Calculated properties

Task: estimate the DFT (PBEsol) result for cubic Li3Bi (-1.5% uniaxial strain along [111]).
Answer: electron effective mass m* 0.35 m0

Task: estimate the SCAN result for Hf3ZrO8 (space group Pmm2) (on the lattice of Hf3TiO8).
Answer: electron effective mass m* 1.16 m0